First-principles data

formula	space group	case	theory	remark	result
Ba3Au2Zn2P4	P-3m1	-	optPBE-vdW	-	DOS near EF (about ±0.4 eV) 0.142 states/eV per atom
Be1 Cu2 Pb1 Te4	Fmm2, #42	-	HSE06	-	DOS near EF (about ±0.4 eV) 0.220 states/eV per atom
Ba1 Pt2 Si2 Sr1	P-6m2, #187	-	PBEsol	-	DOS near EF (about ±0.4 eV) 0.713 states/eV per atom
Fe6PtNi	I4/mmm	-	PBEsol	doubtful	DOS near EF (about ±0.4 eV) 1.214 states/eV per atom; spin polarization around the Fermi energy -33.00 %
HfMo3Se2Te6	P3m1	-	BEEF-vdW	-	DOS near EF (about ±0.4 eV) 0.284 states/eV per atom
Mo8 Nb2 Ta1	C2/m, #12	-	r²SCAN	-	DOS near EF (about ±0.4 eV) 0.492 states/eV per atom
Mn2 Mo1	P63/mmc, #194	-	PBEsol	doubtful: the average over energy may be far from the value at the Fermi level itself, and can even change the other way	DOS near EF (about ±0.4 eV) 1.255 states/eV per atom
HgGaC4N4S4	I-4	-	PBEsol	-	DOS near EF (about ±0.4 eV) 0.192 states/eV per atom
F9 Mn1 Ti2	P-3m1, #164	-	r²SCAN	-	DOS near EF (about ±0.4 eV) 0.287 states/eV per atom; spin polarization around the Fermi energy 92.35 %; maximum atom-resolved spin moment 4.390 Bohr magnetons
In4 N1 P2 Sb1	P3m1, #156	ordered, space group P3m1, 30% unlike pairs	HSE06	-	DOS near EF (about ±0.4 eV) 0.084 states/eV per atom
Hf2 Se10 Sn3	C2/m, #12	-	LDA	-	DOS near EF (about ±0.4 eV) 0.283 states/eV per atom
Cr1 Te2	C2/m, #12	ferromagnetic alignment	r²SCAN	-	DOS near EF (about ±0.4 eV) 0.433 states/eV per atom; spin polarization around the Fermi energy 36.38 %; maximum atom-resolved spin moment 2.772 Bohr magnetons